Computed values

Compound	Space group	Method	Ca<sub>3</sub>MoO<sub>6</sub>–Ca<sub>3</sub>WO<sub>6</sub> mixing energy (R-3 endmembers as reference) [meV atom⁻¹]
rhombohedral Ca<sub>6</sub>MoWO<sub>12</sub>	R-3	HSE	1.203